First-principles data

We ran r2SCAN+rVV10 with HSE06 band edges on I4/mcm Zr2Si(101) on P63mc ZnO(10-10) (remark: this method failed a lab check: a barrier's change between two metals on one substrate) and found that its electron injection barrier is -0.134 eV and its hole injection barrier is 2.66 eV.
We ran r2SCAN+rVV10 with HSE06 band edges on the 3C-Ag(110)/monoclinic Ga₂O₃(100) interface (remark: this method failed a lab check: a barrier's change between two metals on one substrate) and found that its electron injection barrier is 0.234 eV and its hole injection barrier is 3.93 eV.
We ran r2SCAN+rVV10 with HSE06 band edges on the Ir(111)–NaTaO₃(120) (orthorhombic perovskite structure) interface and found that its electron injection barrier is 1.31 eV.
When the orthorhombic AuSn₄(001)/cubic CeO₂(111) interface is calculated with r2SCAN+rVV10 with HSE06 band edges (remark: this method failed a lab check: a barrier's change between two metals on one substrate), the electron injection barrier is 0.763 eV and the hole injection barrier is 2.71 eV.
We ran r2SCAN+rVV10 with HSE06 band edges on the tetragonal MoSi₂(001)/hexagonal Al₄SiC₄(101̄0) interface (remark: this method failed a lab check: a barrier's change between two metals on one substrate) and found that its electron injection barrier is 0.885 eV and its hole injection barrier is 1.05 eV.
When the hexagonal Zn(0001)/half-Heusler NdPdBi(110) interface is calculated with r2SCAN+rVV10 with HSE06 band edges (remark: this method failed a lab check: a barrier's change between two metals on one substrate; 4f levels left out), the electron injection barrier is 0.246 eV and the hole injection barrier is -0.0327 eV.
When ML MoTe₂ supported on NbSe₂ is calculated with r2SCAN+rVV10 with HSE06 band edges (remark: this method failed a lab check: a barrier's change between two contacts, against spectra), the electron injection barrier is 1.36 eV and the hole injection barrier is 0.0163 eV.
When the tetragonal TiSb₂(110)/NaCl-type NaI(100) interface, coincidence cell 2 is calculated with r2SCAN+rVV10 with HSE06 band edges (remark: this method failed a lab check: a barrier's change between two metals on one substrate), the electron injection barrier is 3.26 eV and the hole injection barrier is 1.20 eV.
When the body-centered cubic W(100)/cubic BaZrO₃(100) interface is calculated with r2SCAN+rVV10 with HSE06 band edges (remark: this method failed a lab check: a barrier's change between two metals on one substrate), the electron injection barrier is 1.38 eV and the hole injection barrier is 3.30 eV.
When amorphous Al0.5Sn0.5O1.5N0.17 on GaN is calculated with r2SCAN with hybrid band edges (remark: a learned potential made the glass; this method failed a lab check: barrier for electrons), the conduction band offset (Al₀.₅Sn₀.₅O₁.₅N₀.₁₇ relative to GaN) is 0.0510 eV.
We ran r2SCAN+rVV10 with HSE06 band edges on ML antimonene supported on Ru(0001) (remark: this method failed a lab check: a barrier's change between two contacts, against spectra) and found that its electron injection barrier is 0.895 eV and its hole injection barrier is 0.575 eV.
When the cubic PrH₂(110)/cubic SrO(100) interface is calculated with r2SCAN+rVV10 with HSE06 band edges (remark: this method failed a lab check: a barrier's change between two metals on one substrate; 4f levels left out), the electron injection barrier is 0.834 eV and the hole injection barrier is 3.94 eV.
We ran r2SCAN+rVV10 with HSE06 band edges on Cmcm ZrSi(010) on F-43m ZnS(110), fit 2 (remark: this method failed a lab check: a barrier's change between two metals on one substrate) and found that its electron injection barrier is 1.75 eV and its hole injection barrier is 1.66 eV.
We ran r2SCAN+rVV10 with HSE06 band edges on the bct In(101)/cubic CuI(111)B interface, coincidence cell 3 (remark: this method failed a lab check: a barrier's change between two metals on one substrate) and found that its electron injection barrier is 1.78 eV and its hole injection barrier is 0.776 eV.
When the cubic YPd₃(100)/cubic BaZrO₃(100) interface is calculated with r2SCAN+rVV10 with HSE06 band edges (remark: this method failed a lab check: a barrier's change between two metals on one substrate), the electron injection barrier is 0.710 eV and the hole injection barrier is 3.97 eV.
When the face-centered cubic Au(111)/cubic C(100) interface, coincidence cell 3 is calculated with r2SCAN+rVV10 with HSE06 band edges (remark: this method failed a lab check: a barrier's change between two metals on one substrate), the electron injection barrier is 4.10 eV and the hole injection barrier is 1.21 eV. When Au on C (diamond) is measured, the Schottky barrier for holes is 1.35 eV (300 K, C-V).
We ran r2SCAN with HSE06 band edges on the HfN/Si(110) contact (remark: this method failed a lab check: a barrier's change between two nitrides or other such compounds on Si or Ge) and found that its electron injection barrier is 0.355 eV and its hole injection barrier is 0.764 eV.
When V(110) on La2O3(0001) (A-type sesquioxide structure) is calculated with r2SCAN+rVV10 with HSE06 band edges, the electron injection barrier is 0.998 eV.
We ran r2SCAN+rVV10 with HSE06 band edges on the tetragonal MoSi₂(110)/B3 AlSb(111)B interface, coincidence cell 3 (remark: this method failed a lab check: a barrier's change between two metals on one substrate) and found that its electron injection barrier is 0.785 eV and its hole injection barrier is 0.769 eV.
We ran r2SCAN+rVV10 with HSE06 band edges on the hexagonal Ru(101̄0)/orthorhombic Sr₃Sn₂O₇(100) interface (remark: this method failed a lab check: a barrier's change between two metals on one substrate) and found that its electron injection barrier is 0.282 eV and its hole injection barrier is 3.85 eV.
We ran r2SCAN+rVV10 with HSE06 band edges on the cubic LaPd₃(110)/B3 AlSb(110) interface (remark: this method failed a lab check: a barrier's change between two metals on one substrate) and found that its electron injection barrier is 1.24 eV and its hole injection barrier is 0.310 eV.
When the D0a Cu₃Al(100)/orthorhombic AlGaN₂(010) [wurtzite (10-10)] interface, coincidence cell 3 is calculated with r2SCAN+rVV10 with HSE06 band edges (remark: this method failed a lab check: a barrier's change between two metals on one substrate), the electron injection barrier is 2.00 eV and the hole injection barrier is 2.39 eV.
When the Ga/Ge(110) contact is calculated with r2SCAN with HSE06 band edges, the electron injection barrier is 0.733 eV and the hole injection barrier is -0.0805 eV.
We ran r2SCAN+rVV10 with HSE06 band edges on the tetragonal TiAlN₂(001) [rock salt (100)]/cubic MgAl₂O₄(100) interface (remark: this method failed a lab check: a barrier's change between two metals on one substrate) and found that its electron injection barrier is 2.22 eV and its hole injection barrier is 5.05 eV.
We ran r2SCAN+rVV10 with HSE06 band edges on the face-centered cubic Au(111)/trigonal CaO₂H₂(0001) interface (remark: this method failed a lab check: a barrier's change between two metals on one substrate) and found that its electron injection barrier is 4.57 eV and its hole injection barrier is 1.57 eV.
When R3m NiS(11-20) on R-3m CuAlO2(01-12) is calculated with r2SCAN+rVV10 with HSE06 band edges (remark: this method failed a lab check: a barrier's change between two metals on one substrate), the electron injection barrier is 2.35 eV and the hole injection barrier is 1.15 eV.
We ran r2SCAN+rVV10 with HSE06 band edges on the body-centered cubic W(111)/trigonal La₂O₃(0001) interface (remark: this method failed a lab check: a barrier's change between two metals on one substrate) and found that its electron injection barrier is 1.73 eV and its hole injection barrier is 3.54 eV.
When the cubic TiN(100)/tetragonal SrS₂(001) interface is calculated with r2SCAN+rVV10 with HSE06 band edges (remark: this method failed a lab check: a barrier's change between two metals on one substrate), the electron injection barrier is 2.05 eV and the hole injection barrier is 0.330 eV.
When the cubic TiN(100)/cubic BaTe(100) interface is calculated with r2SCAN+rVV10 with HSE06 band edges (remark: this method failed a lab check: a barrier's change between two metals on one substrate), the electron injection barrier is 0.413 eV and the hole injection barrier is 1.63 eV.
When the hexagonal TaSi₂(0001)/tetragonal SnF₄(001) interface is calculated with r2SCAN+rVV10 with HSE06 band edges (remark: this method failed a lab check: a barrier's change between two metals on one substrate), the electron injection barrier is 0.135 eV and the hole injection barrier is 5.41 eV.
When I4/mmm Gd2BiO2(001) on Fm-3m RbF(100) is calculated with r2SCAN+rVV10 with HSE06 band edges (remark: this method failed a lab check: a barrier's change between two metals on one substrate; 4f levels left out), the electron injection barrier is 0.208 eV and the hole injection barrier is 7.53 eV.
When the Pu2C3-type Y₂C₃(100)/B1 MgO(100) interface is calculated with r2SCAN+rVV10 with HSE06 band edges (remark: this method failed a lab check: a barrier's change between two metals on one substrate), the electron injection barrier is 2.85 eV and the hole injection barrier is 3.85 eV.